DFT results

| crystal | symmetry | theory | result |
|---|---|---|---|
| strontium iridium nitride Sr<sub>2</sub>IrN | P4/mmm, No. 123 | r2SCAN+rVV10 | imaginary part of the dielectric constant due to interband transitions at 0.5 eV 15; imaginary part of the dielectric constant due to interband transitions at 0.75 eV 14; imaginary part of the dielectric constant due to interband transitions at 1 eV 11; imaginary part of the dielectric constant due to interband transitions at 1.25 eV 11; imaginary part of the dielectric constant due to interband transitions at 1.5 eV 5.8; imaginary part of the dielectric constant due to interband transitions at 2 eV 8.0 |
| nickel indium silicide Ni<sub>5</sub>InSi | P4/mmm, No. 123 | r2SCAN meta-GGA | imaginary part of the dielectric constant due to interband transitions at 3 eV 9.6; imaginary part of the dielectric constant due to interband transitions at 5 eV 6.3 |
| Mg-Zn-Sn compound Mg<sub>5</sub>Zn<sub>2</sub>Sn | I4/mcm, No. 140 | r2SCAN meta-GGA | imaginary part of the dielectric constant due to interband transitions at 3 eV 9.6; imaginary part of the dielectric constant due to interband transitions at 5 eV 1.8 |
| neodymium cobalt germanide NdCoGe<sub>3</sub> | I4mm, No. 107 | r2SCAN meta-GGA | imaginary part of the dielectric constant due to interband transitions at 3 eV 16; imaginary part of the dielectric constant due to interband transitions at 5 eV 11 |
| SrNiGa3 | Cmcm | r2SCAN meta-GGA | imaginary part of the dielectric constant due to interband transitions at 3 eV 13; imaginary part of the dielectric constant due to interband transitions at 5 eV 7.7 |
| AgSn2 | I4/mmm | r2SCAN meta-GGA | imaginary part of the dielectric constant due to interband transitions at 0.5 eV 64; imaginary part of the dielectric constant due to interband transitions at 0.75 eV 42; imaginary part of the dielectric constant due to interband transitions at 1 eV 47; imaginary part of the dielectric constant due to interband transitions at 1.25 eV 53; imaginary part of the dielectric constant due to interband transitions at 1.5 eV 55; imaginary part of the dielectric constant due to interband transitions at 2 eV 25 |
| gadolinium cobalt boride GdCo<sub>2</sub>B<sub>2</sub> | I4/mmm, No. 139 | r2SCAN meta-GGA | imaginary part of the dielectric constant due to interband transitions at 0.5 eV 15; imaginary part of the dielectric constant due to interband transitions at 0.75 eV 20; imaginary part of the dielectric constant due to interband transitions at 1 eV 26; imaginary part of the dielectric constant due to interband transitions at 1.25 eV 24; imaginary part of the dielectric constant due to interband transitions at 1.5 eV 18; imaginary part of the dielectric constant due to interband transitions at 2 eV 17 |
| Sc-Ru-Pt-Zn compound ScRuPtZn | Pmmm, No. 47 | r2SCAN meta-GGA | imaginary part of the dielectric constant due to interband transitions at 3 eV 17; imaginary part of the dielectric constant due to interband transitions at 5 eV 8.6 |
| Zr<sub>5</sub>Si<sub>3</sub>Bi | P6<sub>3</sub>/mcm, No. 193 | r2SCAN meta-GGA | imaginary part of the dielectric constant due to interband transitions at 3 eV 18; imaginary part of the dielectric constant due to interband transitions at 5 eV 12 |
| Zr6AuIn | P4/mmm | r2SCAN meta-GGA | imaginary part of the dielectric constant due to interband transitions at 0.5 eV 68; imaginary part of the dielectric constant due to interband transitions at 0.75 eV 64; imaginary part of the dielectric constant due to interband transitions at 1 eV 51; imaginary part of the dielectric constant due to interband transitions at 1.25 eV 41; imaginary part of the dielectric constant due to interband transitions at 1.5 eV 33; imaginary part of the dielectric constant due to interband transitions at 2 eV 17 |
| Ca2RhGe | Amm2 | r2SCAN meta-GGA | imaginary part of the dielectric constant due to interband transitions at 0.5 eV 23; imaginary part of the dielectric constant due to interband transitions at 0.75 eV 11; imaginary part of the dielectric constant due to interband transitions at 1 eV 13; imaginary part of the dielectric constant due to interband transitions at 1.25 eV 18; imaginary part of the dielectric constant due to interband transitions at 1.5 eV 25; imaginary part of the dielectric constant due to interband transitions at 2 eV 16 |
| Sc<sub>4</sub>TeSe<sub>3</sub> | Pmmm, No. 47 | r2SCAN meta-GGA | imaginary part of the dielectric constant due to interband transitions at 3 eV 2.3; imaginary part of the dielectric constant due to interband transitions at 5 eV 8.4 |
| ZrFeCoSi2 | I-4m2 | r2SCAN meta-GGA | imaginary part of the dielectric constant due to interband transitions at 0.5 eV 49; imaginary part of the dielectric constant due to interband transitions at 0.75 eV 32; imaginary part of the dielectric constant due to interband transitions at 1 eV 26; imaginary part of the dielectric constant due to interband transitions at 1.25 eV 22; imaginary part of the dielectric constant due to interband transitions at 1.5 eV 16; imaginary part of the dielectric constant due to interband transitions at 2 eV 14 |
| Ba2LaMg9 | R-3m | r2SCAN meta-GGA | imaginary part of the dielectric constant due to interband transitions at 0.5 eV 95; imaginary part of the dielectric constant due to interband transitions at 0.75 eV 55; imaginary part of the dielectric constant due to interband transitions at 1 eV 39; imaginary part of the dielectric constant due to interband transitions at 1.25 eV 22; imaginary part of the dielectric constant due to interband transitions at 1.5 eV 19; imaginary part of the dielectric constant due to interband transitions at 2 eV 11 |
| bismuth scandium nitride BiSc<sub>3</sub>N<sub>2</sub> | P6<sub>3</sub>/mmc, No. 194 | r2SCAN meta-GGA | imaginary part of the dielectric constant due to interband transitions at 0.5 eV 36; imaginary part of the dielectric constant due to interband transitions at 0.75 eV 36; imaginary part of the dielectric constant due to interband transitions at 1 eV 36; imaginary part of the dielectric constant due to interband transitions at 1.25 eV 25; imaginary part of the dielectric constant due to interband transitions at 1.5 eV 17; imaginary part of the dielectric constant due to interband transitions at 2 eV 9.2 |
| Pr8B7Cl7 | P-1 | r2SCAN meta-GGA | imaginary part of the dielectric constant due to interband transitions at 3 eV 7.1; imaginary part of the dielectric constant due to interband transitions at 5 eV 4.0 |